Relaxed structures from a DFT study of F at the Σ13 (431)[-111] symmetric tilt grain boundary in fcc Cu

They can include metastable forms and reference structures, such as a clean host or a free molecule. Learned potentials proposed many of the starting structures, and made any amorphous part.

A slab (Cu203F), relaxed in r2SCAN with the first 30 atoms held:
204
Lattice="8.2576 5.2632 0 -2.0644 10.5264 0 0 0 36.46" pbc="T T F"
Cu -0.029 3.389 15.951
Cu 2.035 8.652 15.951
Cu 4.101 13.914 15.951
Cu 2.105 2.071 16.213
Cu 4.17 7.334 16.213
Cu 6.234 12.597 16.213
Cu 0.033 5.803 16.358
Cu 6.226 5.803 16.358
Cu 2.098 11.066 16.358
Cu -0.005 1.479 17.526
Cu 4.051 5.285 17.508
Cu 2.059 6.742 17.526
Cu -0.078 10.548 17.508
Cu 6.115 10.548 17.508
Cu 4.125 12.004 17.526
Cu 4.105 2.859 17.551
Cu 1.799 4.215 17.596
Cu -0.025 8.122 17.551
Cu 6.169 8.122 17.551
Cu 3.864 9.479 17.596
Cu 5.928 14.742 17.596
Cu 0.005 5.762 18.693
Cu 6.199 5.762 18.693
Cu 2.071 11.025 18.693
Cu 2.086 2.026 18.859
Cu 4.151 7.29 18.859
Cu 6.215 12.553 18.859
Cu -0.052 3.346 19.14
Cu 2.012 8.609 19.14
Cu 4.077 13.871 19.14
Cu 4.17 4.811 6.5
Cu 0.041 10.075 6.5
Cu 6.234 10.074 6.501
Cu 0.015 3.401 6.797
Cu 2.079 8.665 6.796
Cu 4.143 13.927 6.797
Cu 2.07 1.975 7.096
Cu 4.134 7.238 7.095
Cu 6.198 12.501 7.097
Cu 0.016 5.821 7.394
Cu 6.209 5.821 7.393
Cu 2.08 11.085 7.393
Cu 2.07 4.393 7.724
Cu 4.135 9.656 7.724
Cu 6.199 14.919 7.724
Cu 4.126 2.948 8.061
Cu -0.003 8.211 8.061
Cu 6.191 8.211 8.061
Cu -0.001 1.537 8.404
Cu 2.064 6.801 8.404
Cu 4.128 12.064 8.404
Cu 4.125 5.416 8.816
Cu -0.004 10.679 8.816
Cu 6.189 10.679 8.817
Cu 0.013 3.988 9.157
Cu 6.206 3.988 9.158
Cu 2.077 9.251 9.157
Cu 2.073 2.583 9.514
Cu 4.138 7.846 9.514
Cu 6.202 13.109 9.514
Cu 0.024 6.425 9.843
Cu 6.217 6.425 9.843
Cu 2.088 11.689 9.844
Cu 2.081 5.009 10.208
Cu 4.146 10.272 10.209
Cu 6.21 15.536 10.208
Cu 4.14 3.582 10.531
Cu 0.011 8.846 10.531
Cu 6.205 8.845 10.531
Cu 0.019 2.17 10.908
Cu 2.084 7.433 10.907
Cu 4.148 12.696 10.908
Cu 4.155 6.024 11.25
Cu 0.026 11.287 11.251
Cu 6.219 11.287 11.251
Cu 0.022 4.594 11.588
Cu 6.215 4.594 11.589
Cu 2.086 9.857 11.588
Cu 2.074 3.184 11.972
Cu 4.138 8.448 11.971
Cu 6.202 13.711 11.971
Cu 0.031 7.028 12.297
Cu 6.224 7.028 12.297
Cu 2.095 12.291 12.297
Cu 0.039 0.353 12.669
Cu 2.104 5.617 12.669
Cu 4.168 10.88 12.67
Cu 4.141 4.178 12.953
Cu 0.012 9.441 12.953
Cu 6.205 9.441 12.953
Cu 0.018 2.778 13.398
Cu 2.083 8.041 13.397
Cu 4.147 13.304 13.397
Cu 2.107 1.383 13.716
Cu 4.172 6.646 13.715
Cu 6.236 11.909 13.715
Cu 0.046 5.195 14.009
Cu 6.24 5.195 14.009
Cu 2.11 10.458 14.009
Cu 2.052 3.8 14.466
Cu 4.116 9.063 14.466
Cu 6.181 14.326 14.466
Cu 0.03 7.64 14.771
Cu 6.223 7.64 14.771
Cu 2.095 12.904 14.771
Cu 0.074 0.945 15.132
Cu 2.139 6.209 15.131
Cu 4.203 11.472 15.132
Cu 4.162 4.747 15.293
Cu 0.032 10.01 15.293
Cu 6.226 10.01 15.293
Cu 4.113 4.693 19.726
Cu -0.016 9.959 19.725
Cu 6.178 9.957 19.723
Cu 0.039 0.893 19.916
Cu 2.102 6.156 19.915
Cu 4.167 11.42 19.916
Cu -0.001 7.592 20.295
Cu 6.193 7.591 20.293
Cu 2.063 12.855 20.294
Cu 2.018 3.754 20.602
Cu 4.083 9.017 20.6
Cu 6.147 14.28 20.605
Cu 0 5.148 21.044
Cu 6.193 5.146 21.043
Cu 2.065 10.411 21.045
Cu 2.067 1.328 21.342
Cu 4.132 6.589 21.338
Cu 6.197 11.854 21.336
Cu -0.015 2.725 21.666
Cu 2.049 7.989 21.663
Cu 4.114 13.249 21.668
Cu 4.104 4.129 22.095
Cu -0.024 9.397 22.091
Cu 6.169 9.393 22.085
Cu -0.003 0.303 22.387
Cu 2.061 5.568 22.385
Cu 4.126 10.828 22.389
Cu -0.009 6.982 22.76
Cu 6.182 6.976 22.758
Cu 2.054 12.243 22.76
Cu 2.04 3.138 23.09
Cu 4.102 8.396 23.086
Cu 6.167 13.661 23.091
Cu -0.018 4.547 23.461
Cu 6.175 4.541 23.46
Cu 2.047 9.81 23.465
Cu 4.111 5.969 23.801
Cu -0.014 11.239 23.808
Cu 6.178 11.235 23.795
Cu -0.019 2.126 24.141
Cu 2.046 7.391 24.142
Cu 4.108 12.648 24.146
Cu 4.103 3.531 24.534
Cu -0.026 8.805 24.52
Cu 6.167 8.799 24.507
Cu 6.174 15.487 24.849
Cu 2.04 4.959 24.854
Cu 4.107 10.218 24.851
Cu -0.023 6.376 25.205
Cu 6.17 6.368 25.204
Cu 2.044 11.636 25.217
Cu 2.039 2.535 25.556
Cu 4.102 7.787 25.554
Cu 6.164 13.051 25.556
Cu -0.027 3.947 25.905
Cu 6.159 3.938 25.91
Cu 2.036 9.218 25.917
Cu 6.16 10.625 26.25
Cu 4.09 5.357 26.252
Cu -0.017 10.636 26.264
Cu -0.025 1.527 26.599
Cu 2.038 6.787 26.594
Cu 4.101 12.041 26.597
Cu 6.163 8.201 26.942
Cu 4.093 2.909 27
Cu -0.029 8.202 26.951
Cu 2.026 4.343 27.33
Cu 4.08 9.607 27.292
Cu 6.154 14.871 27.281
Cu -0.054 5.77 27.629
Cu 6.145 5.769 27.632
Cu 2.022 11.023 27.727
Cu 2.021 1.903 28.026
Cu 4.075 7.158 28.045
Cu 6.149 12.421 28.048
Cu -0.036 3.32 28.386
Cu 2.021 8.603 28.389
Cu 4.077 13.82 28.389
Cu 4.096 4.774 28.697
Cu -0.036 10.019 28.7
Cu 6.148 10.014 28.722
Cu -0.021 0.92 29.039
Cu 2.019 6.191 29.039
Cu 4.092 11.419 29.007
Cu -0.044 7.602 29.343
Cu 6.17 7.59 29.351
Cu 2.053 12.84 29.438
Cu 4.121 9.001 29.621
Cu 6.167 14.294 29.64
Cu 2 3.773 29.751
Cu -0.026 5.191 29.943
Cu 6.202 5.17 29.944
F 3.097 2.807 31.011

A slab (Cu203F), relaxed in r2SCAN with the first 30 atoms held:
204
Lattice="8.2576 5.2632 0 -2.0644 10.5264 0 0 0 36.46" pbc="T T F"
Cu -0.029 3.389 15.951
Cu 2.035 8.652 15.951
Cu 4.101 13.914 15.951
Cu 2.105 2.071 16.213
Cu 4.17 7.334 16.213
Cu 6.234 12.597 16.213
Cu 0.033 5.803 16.358
Cu 6.226 5.803 16.358
Cu 2.098 11.066 16.358
Cu -0.005 1.479 17.526
Cu 4.051 5.285 17.508
Cu 2.059 6.742 17.526
Cu -0.078 10.548 17.508
Cu 6.115 10.548 17.508
Cu 4.125 12.004 17.526
Cu 4.105 2.859 17.551
Cu 1.799 4.215 17.596
Cu -0.025 8.122 17.551
Cu 6.169 8.122 17.551
Cu 3.864 9.479 17.596
Cu 5.928 14.742 17.596
Cu 0.005 5.762 18.693
Cu 6.199 5.762 18.693
Cu 2.071 11.025 18.693
Cu 2.086 2.026 18.859
Cu 4.151 7.29 18.859
Cu 6.215 12.553 18.859
Cu -0.052 3.346 19.14
Cu 2.012 8.609 19.14
Cu 4.077 13.871 19.14
Cu 4.17 4.811 6.5
Cu 0.041 10.073 6.501
Cu 6.235 10.073 6.5
Cu 0.015 3.4 6.798
Cu 2.079 8.663 6.798
Cu 4.144 13.927 6.798
Cu 2.07 1.973 7.098
Cu 4.134 7.237 7.096
Cu 6.199 12.5 7.096
Cu 0.017 5.821 7.393
Cu 6.209 5.82 7.394
Cu 2.081 11.084 7.394
Cu 2.071 4.392 7.724
Cu 4.135 9.655 7.724
Cu 6.199 14.919 7.725
Cu 4.126 2.947 8.061
Cu -0.003 8.21 8.062
Cu 6.19 8.21 8.061
Cu 0 1.536 8.405
Cu 2.064 6.8 8.405
Cu 4.129 12.063 8.405
Cu 4.126 5.415 8.817
Cu -0.004 10.678 8.818
Cu 6.19 10.678 8.816
Cu 0.013 3.987 9.158
Cu 6.206 3.987 9.159
Cu 2.077 9.25 9.158
Cu 2.074 2.582 9.515
Cu 4.138 7.845 9.514
Cu 6.202 13.108 9.514
Cu 0.024 6.424 9.844
Cu 6.217 6.424 9.845
Cu 2.088 11.688 9.844
Cu 2.082 5.008 10.208
Cu 4.146 10.271 10.209
Cu 6.21 15.535 10.209
Cu 4.141 3.581 10.531
Cu 0.012 8.845 10.531
Cu 6.205 8.845 10.531
Cu 0.02 2.169 10.908
Cu 2.084 7.432 10.909
Cu 4.148 12.696 10.909
Cu 4.155 6.023 11.251
Cu 0.026 11.286 11.251
Cu 6.219 11.286 11.251
Cu 0.022 4.593 11.589
Cu 6.215 4.593 11.589
Cu 2.086 9.857 11.589
Cu 2.074 3.184 11.972
Cu 4.139 8.447 11.972
Cu 6.203 13.71 11.972
Cu 0.031 7.027 12.297
Cu 6.224 7.027 12.297
Cu 2.095 12.291 12.297
Cu 0.039 0.353 12.67
Cu 2.104 5.616 12.67
Cu 4.168 10.879 12.669
Cu 4.141 4.177 12.953
Cu 0.012 9.441 12.953
Cu 6.205 9.441 12.953
Cu 0.019 2.777 13.398
Cu 2.083 8.041 13.398
Cu 4.147 13.304 13.399
Cu 2.107 1.383 13.716
Cu 4.172 6.645 13.716
Cu 6.236 11.909 13.716
Cu 0.046 5.195 14.009
Cu 6.239 5.195 14.009
Cu 2.111 10.458 14.009
Cu 2.052 3.799 14.467
Cu 4.117 9.062 14.466
Cu 6.181 14.326 14.467
Cu 0.03 7.64 14.771
Cu 6.224 7.64 14.771
Cu 2.094 12.903 14.771
Cu 0.075 0.945 15.132
Cu 2.139 6.208 15.133
Cu 4.204 11.471 15.132
Cu 4.161 4.746 15.294
Cu 0.032 10.01 15.293
Cu 6.226 10.009 15.293
Cu 4.115 4.693 19.725
Cu -0.014 9.958 19.724
Cu 6.18 9.956 19.725
Cu 0.04 0.895 19.918
Cu 2.106 6.154 19.913
Cu 4.169 11.419 19.913
Cu 0.002 7.592 20.29
Cu 6.196 7.591 20.292
Cu 2.066 12.854 20.295
Cu 2.022 3.751 20.602
Cu 4.087 9.016 20.601
Cu 6.15 14.281 20.598
Cu 0.004 5.144 21.043
Cu 6.198 5.147 21.046
Cu 2.069 10.408 21.042
Cu 2.072 1.325 21.338
Cu 4.137 6.588 21.339
Cu 6.201 11.853 21.335
Cu -0.01 2.721 21.676
Cu 2.055 7.985 21.661
Cu 4.12 13.251 21.666
Cu 4.112 4.13 22.091
Cu -0.019 9.391 22.086
Cu 6.175 9.391 22.089
Cu 0.004 0.3 22.389
Cu 2.069 5.56 22.384
Cu 4.133 10.83 22.379
Cu -0.003 6.974 22.753
Cu 6.192 6.979 22.76
Cu 2.062 12.241 22.759
Cu 2.046 3.128 23.089
Cu 4.111 8.395 23.084
Cu 6.176 13.66 23.085
Cu -0.01 4.54 23.462
Cu 6.187 4.545 23.466
Cu 2.055 9.804 23.459
Cu 4.124 5.969 23.803
Cu -0.008 11.229 23.797
Cu 6.186 11.233 23.796
Cu 2.055 7.381 24.133
Cu 4.12 12.652 24.142
Cu -0.01 2.112 24.164
Cu 4.115 3.536 24.518
Cu -0.017 8.794 24.508
Cu 6.176 8.799 24.52
Cu 2.056 4.952 24.847
Cu 4.116 10.22 24.835
Cu 6.182 15.48 24.861
Cu -0.011 6.368 25.2
Cu 6.187 6.371 25.213
Cu 2.052 11.633 25.203
Cu 4.111 7.789 25.547
Cu 2.045 2.515 25.553
Cu 6.175 13.052 25.551
Cu -0.019 3.93 25.904
Cu 6.18 3.95 25.917
Cu 2.047 9.199 25.903
Cu -0.025 10.618 26.246
Cu 4.122 5.369 26.259
Cu 6.177 10.634 26.256
Cu 2.053 6.78 26.594
Cu 4.12 12.043 26.593
Cu -0.022 1.496 26.658
Cu 4.109 2.931 26.946
Cu -0.027 8.188 26.938
Cu 6.168 8.188 26.947
Cu 2.046 4.338 27.277
Cu 4.111 9.614 27.277
Cu 6.16 14.87 27.329
Cu -0.03 5.754 27.627
Cu 2.029 11.024 27.628
Cu 6.162 5.752 27.707
Cu 2.027 1.881 28.044
Cu 4.099 7.153 28.042
Cu 6.164 12.44 28.064
Cu -0.033 3.306 28.38
Cu 2.038 8.557 28.379
Cu 4.098 13.853 28.367
Cu 4.114 4.743 28.7
Cu -0.007 9.984 28.684
Cu 6.17 10.038 28.725
Cu 2.061 6.164 29.044
Cu 4.111 11.459 29.044
Cu -0.035 0.948 29.119
Cu -0.003 7.561 29.339
Cu 6.142 7.649 29.321
Cu 2.036 12.846 29.334
Cu 2.06 3.751 29.638
Cu 4.104 9.04 29.64
Cu 6.205 14.201 29.703
Cu 2.073 10.427 29.941
Cu 0.024 5.15 29.951
F 7.996 5.223 30.794

A slab (Cu203F), relaxed in r2SCAN with the first 30 atoms held:
204
Lattice="8.2576 5.2632 0 -2.0644 10.5264 0 0 0 36.46" pbc="T T F"
Cu -0.029 3.389 15.951
Cu 2.035 8.652 15.951
Cu 4.101 13.914 15.951
Cu 2.105 2.071 16.213
Cu 4.17 7.334 16.213
Cu 6.234 12.597 16.213
Cu 0.033 5.803 16.358
Cu 6.226 5.803 16.358
Cu 2.098 11.066 16.358
Cu -0.005 1.479 17.526
Cu 4.051 5.285 17.508
Cu 2.059 6.742 17.526
Cu -0.078 10.548 17.508
Cu 6.115 10.548 17.508
Cu 4.125 12.004 17.526
Cu 4.105 2.859 17.551
Cu 1.799 4.215 17.596
Cu -0.025 8.122 17.551
Cu 6.169 8.122 17.551
Cu 3.864 9.479 17.596
Cu 5.928 14.742 17.596
Cu 0.005 5.762 18.693
Cu 6.199 5.762 18.693
Cu 2.071 11.025 18.693
Cu 2.086 2.026 18.859
Cu 4.151 7.29 18.859
Cu 6.215 12.553 18.859
Cu -0.052 3.346 19.14
Cu 2.012 8.609 19.14
Cu 4.077 13.871 19.14
Cu 4.17 4.81 6.499
Cu 0.041 10.073 6.5
Cu 6.234 10.073 6.499
Cu 0.015 3.4 6.797
Cu 2.079 8.663 6.796
Cu 4.144 13.927 6.796
Cu 2.069 1.973 7.096
Cu 4.134 7.237 7.095
Cu 6.199 12.5 7.095
Cu 0.016 5.82 7.392
Cu 6.209 5.82 7.393
Cu 2.08 11.083 7.393
Cu 2.071 4.392 7.723
Cu 4.135 9.655 7.724
Cu 6.199 14.919 7.724
Cu 4.126 2.947 8.06
Cu -0.003 8.21 8.06
Cu 6.19 8.21 8.06
Cu -0.001 1.536 8.404
Cu 2.064 6.8 8.404
Cu 4.128 12.063 8.403
Cu 4.125 5.415 8.816
Cu -0.004 10.678 8.817
Cu 6.19 10.678 8.816
Cu 0.013 3.987 9.158
Cu 6.206 3.987 9.157
Cu 2.077 9.25 9.157
Cu 2.073 2.582 9.514
Cu 4.138 7.845 9.514
Cu 6.202 13.108 9.513
Cu 0.024 6.424 9.843
Cu 6.217 6.424 9.844
Cu 2.088 11.688 9.843
Cu 2.082 5.008 10.207
Cu 4.146 10.271 10.207
Cu 6.21 15.535 10.208
Cu 4.14 3.581 10.53
Cu 0.012 8.844 10.53
Cu 6.205 8.844 10.53
Cu 0.019 2.169 10.908
Cu 2.084 7.432 10.908
Cu 4.148 12.696 10.908
Cu 6.219 11.286 11.25
Cu 4.155 6.023 11.25
Cu 0.026 11.286 11.25
Cu 0.022 4.593 11.588
Cu 6.215 4.593 11.588
Cu 2.086 9.857 11.588
Cu 2.074 3.184 11.972
Cu 4.139 8.447 11.971
Cu 6.203 13.71 11.971
Cu 0.031 7.027 12.297
Cu 6.224 7.027 12.297
Cu 2.095 12.291 12.296
Cu 0.039 0.353 12.67
Cu 2.104 5.616 12.669
Cu 4.168 10.879 12.669
Cu 4.141 4.177 12.953
Cu 0.012 9.44 12.953
Cu 6.205 9.441 12.952
Cu 0.019 2.778 13.397
Cu 2.083 8.041 13.397
Cu 4.147 13.304 13.399
Cu 2.107 1.382 13.715
Cu 4.172 6.646 13.715
Cu 6.236 11.909 13.715
Cu 0.046 5.194 14.009
Cu 6.239 5.194 14.009
Cu 2.111 10.458 14.009
Cu 2.052 3.799 14.467
Cu 4.117 9.062 14.466
Cu 6.181 14.326 14.466
Cu 0.03 7.64 14.771
Cu 6.224 7.64 14.77
Cu 2.094 12.903 14.771
Cu 0.075 0.945 15.132
Cu 2.139 6.208 15.132
Cu 4.204 11.471 15.132
Cu 4.161 4.747 15.293
Cu 0.033 10.01 15.293
Cu 6.226 10.009 15.293
Cu 4.115 4.694 19.726
Cu -0.014 9.958 19.724
Cu 6.179 9.954 19.725
Cu 0.04 0.893 19.915
Cu 2.105 6.154 19.914
Cu 4.169 11.419 19.915
Cu 0.002 7.591 20.292
Cu 6.195 7.59 20.295
Cu 2.066 12.855 20.294
Cu 2.022 3.751 20.603
Cu 4.086 9.016 20.601
Cu 6.15 14.28 20.599
Cu 0.003 5.143 21.044
Cu 6.198 5.147 21.047
Cu 2.068 10.408 21.044
Cu 2.072 1.326 21.337
Cu 4.136 6.588 21.341
Cu 6.201 11.852 21.332
Cu -0.011 2.719 21.672
Cu 2.054 7.985 21.663
Cu 4.119 13.251 21.666
Cu 4.111 4.13 22.092
Cu -0.019 9.391 22.086
Cu 6.173 9.39 22.093
Cu 0.004 0.3 22.387
Cu 2.067 5.562 22.386
Cu 4.132 10.83 22.381
Cu -0.005 6.974 22.755
Cu 6.19 6.978 22.763
Cu 2.061 12.241 22.759
Cu 2.046 3.13 23.09
Cu 4.11 8.396 23.084
Cu 6.175 13.658 23.085
Cu -0.012 4.536 23.46
Cu 6.186 4.547 23.468
Cu 2.054 9.805 23.46
Cu 4.122 5.971 23.806
Cu -0.009 11.23 23.797
Cu 6.185 11.234 23.796
Cu 2.053 7.384 24.136
Cu 4.118 12.652 24.142
Cu -0.011 2.112 24.156
Cu 4.114 3.538 24.52
Cu -0.017 8.794 24.508
Cu 6.173 8.794 24.531
Cu 2.053 4.953 24.849
Cu 4.115 10.22 24.837
Cu 6.181 15.48 24.856
Cu -0.011 6.363 25.199
Cu 6.184 6.374 25.22
Cu 2.049 11.635 25.205
Cu 4.11 7.791 25.548
Cu 2.042 2.514 25.553
Cu 6.175 13.057 25.555
Cu -0.028 3.927 25.904
Cu 6.178 3.946 25.917
Cu 2.045 9.201 25.906
Cu -0.022 10.617 26.249
Cu 6.171 10.626 26.246
Cu 4.119 5.372 26.264
Cu -0.023 1.501 26.642
Cu 2.056 6.783 26.597
Cu 4.114 12.045 26.593
Cu 4.106 2.931 26.949
Cu -0.025 8.191 26.936
Cu 6.159 8.178 26.996
Cu 2.041 4.338 27.277
Cu 4.104 9.617 27.276
Cu 6.159 14.884 27.32
Cu -0.036 5.765 27.627
Cu 2.022 11.025 27.633
Cu 6.157 5.752 27.696
Cu 2.019 1.879 28.049
Cu 6.153 12.409 28.037
Cu 4.108 7.165 28.051
Cu -0.031 3.317 28.356
Cu 2.025 8.569 28.376
Cu 4.099 13.864 28.38
Cu 4.111 4.748 28.698
Cu -0.031 9.999 28.724
Cu 6.161 10.02 28.719
Cu 2.06 6.175 29.042
Cu 4.103 11.466 29.048
Cu -0.013 0.869 29.117
Cu 2.031 12.852 29.337
Cu -0.006 7.575 29.35
Cu 6.134 7.629 29.438
Cu 2.056 3.762 29.634
Cu 4.092 9.048 29.633
Cu 6.206 14.2 29.638
Cu 0.02 5.163 29.942
Cu 2.065 10.433 29.948
F 7.194 6.617 30.695

A slab (Cu203F), relaxed in r2SCAN with the first 30 atoms held:
204
Lattice="8.2576 5.2632 0 -2.0644 10.5264 0 0 0 36.46" pbc="T T F"
Cu -0.029 3.389 15.951
Cu 2.035 8.652 15.951
Cu 4.101 13.914 15.951
Cu 2.105 2.071 16.213
Cu 4.17 7.334 16.213
Cu 6.234 12.597 16.213
Cu 0.033 5.803 16.358
Cu 6.226 5.803 16.358
Cu 2.098 11.066 16.358
Cu -0.005 1.479 17.526
Cu 4.051 5.285 17.508
Cu 2.059 6.742 17.526
Cu -0.078 10.548 17.508
Cu 6.115 10.548 17.508
Cu 4.125 12.004 17.526
Cu 4.105 2.859 17.551
Cu 1.799 4.215 17.596
Cu -0.025 8.122 17.551
Cu 6.169 8.122 17.551
Cu 3.864 9.479 17.596
Cu 5.928 14.742 17.596
Cu 0.005 5.762 18.693
Cu 6.199 5.762 18.693
Cu 2.071 11.025 18.693
Cu 2.086 2.026 18.859
Cu 4.151 7.29 18.859
Cu 6.215 12.553 18.859
Cu -0.052 3.346 19.14
Cu 2.012 8.609 19.14
Cu 4.077 13.871 19.14
Cu 4.171 4.809 6.5
Cu 0.041 10.073 6.502
Cu 6.235 10.073 6.501
Cu 0.015 3.4 6.797
Cu 2.08 8.663 6.797
Cu 4.144 13.926 6.797
Cu 2.07 1.974 7.097
Cu 4.135 7.237 7.096
Cu 6.199 12.5 7.096
Cu 0.017 5.82 7.393
Cu 6.209 5.82 7.394
Cu 2.081 11.084 7.394
Cu 2.071 4.392 7.724
Cu 4.136 9.655 7.724
Cu 6.199 14.918 7.725
Cu 4.127 2.947 8.061
Cu -0.003 8.21 8.061
Cu 6.191 8.21 8.061
Cu 0 1.536 8.404
Cu 2.064 6.799 8.404
Cu 4.129 12.063 8.404
Cu 4.126 5.415 8.816
Cu -0.004 10.678 8.818
Cu 6.19 10.678 8.817
Cu 0.013 3.987 9.158
Cu 6.206 3.987 9.158
Cu 2.077 9.25 9.158
Cu 2.074 2.582 9.515
Cu 4.138 7.845 9.514
Cu 6.202 13.108 9.514
Cu 0.024 6.424 9.844
Cu 6.217 6.424 9.844
Cu 2.088 11.688 9.844
Cu 2.082 5.008 10.208
Cu 4.146 10.271 10.208
Cu 6.21 15.535 10.209
Cu 4.141 3.581 10.531
Cu 0.012 8.844 10.531
Cu 6.205 8.845 10.531
Cu 0.02 2.169 10.908
Cu 2.084 7.432 10.908
Cu 4.148 12.696 10.908
Cu 4.155 6.023 11.251
Cu 0.026 11.286 11.252
Cu 6.219 11.286 11.251
Cu 0.022 4.593 11.589
Cu 6.215 4.593 11.589
Cu 2.086 9.857 11.588
Cu 2.074 3.183 11.972
Cu 4.139 8.447 11.971
Cu 6.203 13.71 11.971
Cu 0.031 7.027 12.297
Cu 6.224 7.027 12.298
Cu 2.095 12.291 12.297
Cu 0.039 0.353 12.67
Cu 2.104 5.616 12.669
Cu 4.168 10.879 12.669
Cu 4.141 4.177 12.953
Cu 0.012 9.44 12.953
Cu 6.205 9.441 12.953
Cu 0.019 2.777 13.397
Cu 2.083 8.041 13.398
Cu 4.147 13.304 13.397
Cu 2.107 1.382 13.716
Cu 4.172 6.646 13.716
Cu 6.236 11.909 13.715
Cu 0.046 5.194 14.009
Cu 6.239 5.194 14.01
Cu 2.11 10.458 14.009
Cu 2.052 3.799 14.466
Cu 4.116 9.062 14.465
Cu 6.181 14.326 14.467
Cu 0.03 7.64 14.771
Cu 6.224 7.64 14.771
Cu 2.095 12.903 14.771
Cu 0.074 0.945 15.132
Cu 2.14 6.208 15.132
Cu 4.204 11.472 15.131
Cu 4.161 4.746 15.293
Cu 0.032 10.009 15.294
Cu 6.226 10.01 15.293
Cu 4.115 4.694 19.727
Cu -0.013 9.958 19.724
Cu 6.179 9.954 19.723
Cu 0.04 0.893 19.917
Cu 2.105 6.153 19.913
Cu 4.169 11.419 19.913
Cu 0.002 7.591 20.293
Cu 6.195 7.589 20.295
Cu 2.066 12.854 20.293
Cu 2.022 3.751 20.604
Cu 4.086 9.015 20.603
Cu 6.151 14.28 20.599
Cu 0.004 5.144 21.043
Cu 6.198 5.145 21.044
Cu 2.069 10.409 21.044
Cu 2.073 1.327 21.34
Cu 4.135 6.587 21.342
Cu 6.202 11.851 21.335
Cu -0.009 2.72 21.669
Cu 2.054 7.985 21.66
Cu 4.119 13.249 21.666
Cu 4.111 4.126 22.094
Cu -0.018 9.393 22.085
Cu 6.175 9.389 22.088
Cu 0.003 0.299 22.389
Cu 2.067 5.562 22.387
Cu 4.133 10.828 22.381
Cu -0.003 6.975 22.755
Cu 6.189 6.973 22.761
Cu 2.062 12.24 22.759
Cu 2.048 3.132 23.093
Cu 4.109 8.394 23.085
Cu 6.175 13.657 23.085
Cu -0.009 4.539 23.458
Cu 6.183 4.541 23.463
Cu 2.054 9.805 23.462
Cu 4.119 5.963 23.804
Cu -0.006 11.233 23.801
Cu 6.187 11.231 23.796
Cu -0.01 2.119 24.146
Cu 2.053 7.385 24.135
Cu 4.118 12.648 24.144
Cu 4.114 3.528 24.532
Cu -0.017 8.797 24.507
Cu 6.176 8.794 24.516
Cu 4.117 10.219 24.839
Cu 2.053 4.951 24.859
Cu 6.181 15.479 24.852
Cu -0.011 6.366 25.198
Cu 6.18 6.361 25.215
Cu 2.054 11.634 25.211
Cu 4.111 7.782 25.545
Cu 2.05 2.525 25.559
Cu 6.175 13.048 25.552
Cu -0.018 3.94 25.908
Cu 6.172 3.939 25.913
Cu 2.046 9.209 25.909
Cu 4.114 5.355 26.259
Cu -0.018 10.623 26.253
Cu 6.176 10.622 26.251
Cu -0.02 1.516 26.599
Cu 2.052 6.781 26.587
Cu 4.119 12.039 26.597
Cu -0.023 8.194 26.937
Cu 6.174 8.182 26.946
Cu 4.11 2.918 26.997
Cu 2.034 4.334 27.326
Cu 4.108 9.601 27.272
Cu 6.157 14.865 27.292
Cu -0.037 5.773 27.629
Cu 6.164 5.732 27.712
Cu 2.027 11.039 27.661
Cu 2.029 1.902 28.029
Cu 4.102 7.148 28.033
Cu 6.158 12.41 28.054
Cu -0.02 3.312 28.394
Cu 2.035 8.559 28.367
Cu 4.096 13.842 28.386
Cu 4.108 4.759 28.678
Cu -0.02 10.019 28.721
Cu 6.161 10.015 28.718
Cu -0.026 0.896 29.005
Cu 2.041 6.176 29.033
Cu 4.105 11.43 29.038
Cu 6.176 7.609 29.317
Cu -0.011 7.604 29.357
Cu 2.06 12.809 29.445
Cu 4.12 9.003 29.636
Cu 6.2 14.272 29.616
Cu 2.019 3.774 29.747
Cu -0.01 5.191 29.94
Cu 2.086 10.351 29.969
F 3.165 2.906 31.029
